Calculated properties

[HSE06] BAsO3 in #161: calculated bandgap energy = 5.5 eV
[G0W0 with spin-orbit coupling] BIT (Bi4Ti3O12) in #146: calculated bandgap energy = 3.9 eV [measured: Bi4Ti3O12 (phase not stated): band gap = 3.1 eV]
[r²SCAN] LiMgNiSb (lithium magnesium nickel antimonide) in #216: enthalpy of formation = -0.4 eV atom⁻¹
[a calculation of effective masses (r2SCAN on HSE06's structure, without spin-orbit coupling)] sodium metathioantimonite (NaSbS2) in #7: effective hole mass m_h* along the direction of smallest mass = 0.55 m_0, hole effective mass in the heaviest direction = 2.20 m_0, energy separation to the next band at the valence band maximum = 0.26 eV, minimum interband spacing to the next-higher band over near-edge electron states = 0.07 eV, closest approach in energy of the top valence band to the next lower band around the VBM = 0.17 eV, larger of the average electron and hole effective masses in r2SCAN = 0.86 m_0
[anisotropic Eliashberg theory in r2SCAN] Na2Au3Sn intermetallic in #166: anisotropic Eliashberg T_c (r2SCAN) = 0.3 K
[r²SCAN] ZrTa2Tc2Os intermetallic in #156: phonon-limited resistivity at room temperature along the most conductive direction (r2SCAN) = 4.41 micro-ohm cm, resistivity ratio of the least conductive to the most conductive direction at the r2SCAN level = 1.03, r2SCAN electron-phonon resistivity at 77 K in the Ziman approximation = 0.57 micro-ohm cm, r2SCAN phonon-limited TCR at room temperature = 0.374 % per K, Drude relaxation time at room temperature (r2SCAN) = 40.9 fs, ħω_p (r²SCAN) = 5.18 eV
[r²SCAN] Sc2Zr5Cd9 in P4/mmm: mass per unit volume = 7.52 g/cm³, decomposition energy ΔE_d (compound minus competing phases) = 49 meV atom⁻¹, crystal binding energy relative to isolated atoms = 3.03 eV atom⁻¹, DOS(E_F) = 0.59 per eV per atom
[r2SCAN+rVV10] cubic CsSnBr3 in Pm-3m: hole effective mass in the heaviest direction = 0.05 m_0, energy separation to the next band at the valence band maximum = 3.00 eV, minimum interband spacing to the next-higher band over near-edge electron states = 0.00 eV, closest approach in energy of the top valence band to the next lower band around the VBM = 3.00 eV, highest conduction- or valence-band effective mass m* in any direction = 0.27 m_0